Calculated properties

formula; system; functional; remark; average site energy over all O sites, referenced to the lowest-energy configuration found, q = +1 [eV]; SD of the energy over all O sites, q = +1 [eV]
interstitial H in amorphous InGaZnO4; 168-atom sample no. 2; r2SCAN; "a learned potential made the glass; not checked against measurements"; 0.80; 0.40